Computed values

crystal; system; theory; remark; isotropic hyperfine parameter a for ¹⁹⁷Au [MHz]; axial hyperfine constant b of the ¹⁹⁷Au nucleus (where A∥ = a + 2b) [MHz]
MgO; Au dopant on a Mg site (Au(Mg)), charge +1, spin 1, about Oh symmetry, nucleus: Au with 6 O at 2.17 Å, part of the defect and with the most spin; PBEsol on HSE06 geometries; "transition-metal guests' couplings missed their lab check; the orbital term is left out, and may be large"; -94.7; 0.00